O<sub>3</sub>SiZn in Imm2, orthorhombic, P dopant on an O site (site 3 of 4), 1 out of 30; LDA (remark: doubtful: it includes the strain energy of another functional's geometry); substitutional energy: 6.44 eV
Ge<sub>3</sub>Ta<sub>5</sub> in Fmmm, orthorhombic, In dopant on a Ge site (9-fold site), 1 out of 12; GGA-PBE; substitutional energy: 2.15 eV
CNTiZr in R3m, rhombohedral, P dopant on a C site, 1 out of 7; GGA-PBEsol; substitutional energy: 0.88 eV
PtNi3Al4 in P4/mmm, Cu substituting for Ni (site 1 of 2), 1 in 12; GGA-PBE; substitutional energy: 0.82 eV
CSi in Imm2, orthorhombic, Ga dopant on a Si site (site 2 of 3), 1 out of 15; PBEsol+D3(BJ) (remark: doubtful: it includes the strain energy of another functional's geometry); substitutional energy: 1.03 eV
rock-salt TiN in Fm-3m, W substituting for Ti, 1 in 16; PET-MAD-S 1.6 (machine-learned potential); substitutional energy: 4.02 eV
CHfN<sub>2</sub>Zr<sub>2</sub> in P3m1, trigonal, vanadium dopant on a Zr site (next to 6 N), 1 out of 8; PET-OMat-S (machine-learned potential); substitutional energy: 2.07 eV
PdPtSi<sub>2</sub> in Pmc2<sub>1</sub>, orthorhombic, Au dopant on a Pt site, 1 out of 8; GGA-PBEsol; substitutional energy: 1.73 eV
AlGaN<sub>2</sub> in Cm, monoclinic, As dopant on a N site (site 4 of 6), 1 out of 18; MACE-MPA-0+D3(BJ) (machine-learned potential); substitutional energy: 4.48 eV
MoS<sub>4</sub>Ta in P-3m1, trigonal, Sb dopant on a S site (site 1 of 4), 1 out of 24; PBE+D3(BJ); substitutional energy: 2.12 eV
Ge3Si3N8 in Cc, Ga substituting for Ge (site 2 of 3), 1 in 6; SevenNet-0 (machine-learned potential); substitutional energy: 0.67 eV
Mo<sub>2</sub>S<sub>5</sub>Se<sub>3</sub>W<sub>2</sub> in Cm, monoclinic, Cr dopant on a Mo site (next to 5 S and 1 Se), 1 out of 4; MACE-MPA-0+D3(BJ) (machine-learned potential); substitutional energy: 1.26 eV
ilmenite-type GeO<sub>3</sub>Zn, Ga dopant on a Zn site, 1 out of 8; LDA (remark: doubtful: it includes the strain energy of another functional's geometry); substitutional energy: 0.98 eV
S<sub>4</sub>Tl<sub>3</sub>V in I-43m, cubic, N dopant on a S site, 1 out of 16; GGA-PBEsol; substitutional energy: 2.60 eV
Mo<sub>2</sub>W in P-3m1, trigonal, Zr dopant on a W site, 1 out of 9; r²SCAN; substitutional energy: -0.11 eV
S<sub>2</sub>Se<sub>3</sub>Sn<sub>5</sub> in C2/m, monoclinic, As dopant on a S site, 1 out of 6; MACE-MPA-0 (machine-learned potential); substitutional energy: 0.83 eV
Ga<sub>3</sub>Pt<sub>2</sub> in P-3m1, trigonal, Ni dopant on a Pt site, 1 out of 12; r²SCAN+rVV10; substitutional energy: 0.68 eV
C<sub>3</sub>NTi<sub>4</sub> in Pm-3m, cubic, S dopant on a N site, 1 out of 4; r²SCAN; substitutional energy: 2.16 eV
Mg<sub>4</sub>O<sub>5</sub>Zn in R-3m, rhombohedral, Li dopant on a Mg site (site 2 of 2), 1 out of 16; GGA-PBE; substitutional energy: 3.02 eV
rhombohedral Al<sub>4</sub>C<sub>3</sub> in R-3m, rhombohedral, N dopant on a C site (5-fold site), +1.5% (0001) epitaxial strain, dopant fraction 1/12; GGA-PBEsol; substitutional energy: -1.63 eV
C<sub>3</sub>W<sub>2</sub>Zr<sub>2</sub> in R3m, rhombohedral, P dopant on a C site (site 2 of 3), 1 out of 12; r²SCAN; substitutional energy: 0.99 eV
antifluorite K<sub>2</sub>S, As dopant on a S site, 1 out of 8; GGA-PBE; substitutional energy: 2.97 eV
Hf<sub>3</sub>S<sub>8</sub>Zr in P-3m1, trigonal, Ta dopant on a Hf site (site 1 of 2), 1 out of 9; LDA (remark: doubtful: it includes the strain energy of another functional's geometry); substitutional energy: 2.00 eV
C15 Ir<sub>2</sub>Y, Cu dopant on an Ir site, 1 out of 16; PET-MAD-S 1.6 (machine-learned potential); substitutional energy: 0.50 eV
Sn3Ge3N8 in Pm, In substituting for Sn (site 2 of 3), 1 in 6; r²SCAN (remark: doubtful: it includes the strain energy of another functional's geometry); substitutional energy: 1.58 eV
GeO<sub>4</sub>Sn in Pmn2<sub>1</sub>, orthorhombic, Al dopant on a Ge site, 1 out of 4; PET-OMat-S (machine-learned potential); substitutional energy: -1.87 eV
Ba<sub>4</sub>O<sub>9</sub>Ta<sub>2</sub> in P6<sub>3</sub>/m, hexagonal, Sr dopant on a Ba site (site 3 of 3), 1 out of 8; GGA-PBEsol; substitutional energy: -0.68 eV
delafossite CuInO2 in R-3m, Si substituting for In, 1 in 7; MACE-MPA-0 (machine-learned potential); substitutional energy: -2.03 eV
Al<sub>8</sub>Mo<sub>3</sub> in C2/m, monoclinic, Ge dopant on an Al site (site 1 of 4), 1 out of 24; PET-MAD-S 1.6 (machine-learned potential); substitutional energy: 0.64 eV
Al<sub>2</sub>InO<sub>6</sub>Sc in P-3m1, trigonal, Ge dopant on an Al site, 1 out of 6; LDA (remark: doubtful: it includes the strain energy of another functional's geometry); substitutional energy: 5.53 eV
As<sub>3</sub>BiGaIn<sub>3</sub> in Amm2, orthorhombic, Si dopant on an As site (next to 2 Ga and 2 In), 1 out of 12; PET-OMat-S (machine-learned potential); substitutional energy: 0.89 eV
Ge<sub>3</sub>Hf<sub>3</sub>N<sub>8</sub> in Imm2, orthorhombic, C dopant on a N site (next to 2 Ge and 2 Hf), 1 out of 16; GGA-PBEsol; substitutional energy: 3.54 eV